Computed values

[r2SCAN ΔSCF on r2SCAN+rVV10 geometries] bare TiN(100), C atom (in C9H24N3Zr; bonded to 2 H, N and C; C-N 1.47 Å, C-C 1.52 Å) of the adsorbed product of the step Zr(NEtMe)4 → Zr(NEtMe)3* + NEtMe*, coverage 0.86 per nm² (remark: not checked against measurements; the product may have lower forms; the hole is probably overscreened in this small cell): core-level C 1s binding-energy shift (relative to C bonded to 2 H, N and C in gaseous Zr(NEtMe)4, after adding the adsorbate-free surface's work function) = -1.19 eV, final-state (screening) part of the C 1s shift (relative to C bonded to 2 H, N and C in gaseous Zr(NEtMe)4, after adding the adsorbate-free surface's work function) = -2.10 eV
[PBEsol on HSE06 geometries] cubic diamond (carbon), substitutional magnesium paired with substitutional tin, charge +1, spin 1/2, about Cs symmetry, nucleus: C with 4 C at 1.53 to 1.54 Å, 2.37 Å from the atom with the most spin, mean of 2 alike: A_iso(¹³C) = 6.54 MHz, dipolar part of the ¹³C hyperfine interaction, (A∥ − A_iso)/2 = 2.02 MHz, ∫(ρ↑ − ρ↓) dV over the atom's Voronoi cell = 0.014 electrons
[r²SCAN] gallium nitride, lithium-for-gallium substitution paired with a zinc-for-gallium substitution, net spin 2 μB at charge -1 and 1 μB at charge -2 (remark: the pair isn't bound at some charges; this method missed its lab check): trap level Et − Ev (-/2-) = 0.62 eV, trap depth Ec − Et (-/2-) = 1.74 eV
[r2SCAN+rVV10] one C atom on free-standing monolayer h-BN with a four-atom hole (one N and its three neighbours) whose 6 rim atoms are replaced by O, where it lands (remark: bonds of the sheet break open; the atom pulls one of the sheet's from its place): net spin magnetisation = 0.00 Bohr magnetons